P63/mmc InSe(0001) on R-3m Bi2Te3(0001) | r2SCAN+rVV10 | work of separation: 0.22 J/m2 | shortest interfacial contact distance: 3.56 Å | interfacial dipole shift: 0.01 eV
VP (10-10)/FeAl6 (001) interface | r2SCAN+rVV10 | work of separation: 2.50 J/m2 | shortest interfacial contact distance: 2.23 Å | Φ(VP) − Φ(FeAl6): 0.68 eV
R-3m Sr2NI(10-14) on R-3m RbHoSe2(10-14) | r2SCAN+rVV10 | work of separation: 1.01 J/m2 | shortest interfacial contact distance: 2.34 Å | interfacial dipole shift: -1.55 eV
W (110)/NbSi2 (0001) (C40 type) | r2SCAN+rVV10 (remark: this method failed its lab check) | work of separation: 5.08 J/m2 | effective work of adhesion min(W_sep, 2γ_metal): 5.08 J/m2 | contact angle θ: 73 deg
Pd (111)/YF3 (001) (β-YF3 type) | r2SCAN+rVV10 (remark: this method failed a lab check: a work of adhesion's change between two substrates) | work of separation: 0.72 J/m2 | effective work of adhesion min(W_sep, 2γ_metal): 0.72 J/m2 | contact angle θ: 128 deg
P-6m2 InSe(0001) on P4/nmm PbBrF(001) | r2SCAN+rVV10 | work of separation: 0.18 J/m2 | shortest interfacial contact distance: 3.61 Å | interfacial dipole shift: 0.00 eV
V3Sb (111)/Nd2O2S (0001) interface | r2SCAN+rVV10 (remark: this method failed a lab check: work of separation) | work of separation: 2.74 J/m2
MoO3 (100)/SrMg2N2 (0001) interface | r2SCAN+rVV10 | work of separation: 1.24 J/m2 | shortest interfacial contact distance: 2.00 Å | interfacial dipole shift: 3.55 eV
Cmcm CaAg(010) on P-31m SrSb2O6(10-12) | r2SCAN+rVV10 (remark: this method failed a lab check: work of separation) | work of separation: 2.37 J/m2
TmNiSb (110)/K2S3 (110) interface | r2SCAN+rVV10 | work of separation: 1.00 J/m2 | shortest interfacial contact distance: 2.25 Å | interfacial dipole shift: 0.21 eV
Nb4AlC3 (0001)/Co2FeGa (111) interface | r2SCAN+rVV10 | work of separation: 4.65 J/m2 | shortest interfacial contact distance: 2.33 Å | Φ(Nb4AlC3) − Φ(Co2FeGa): 0.13 eV
Fe (110)/WS2 (0001) interface | r2SCAN+rVV10 (remark: this method failed a lab check: work of separation) | work of separation: 1.28 J/m2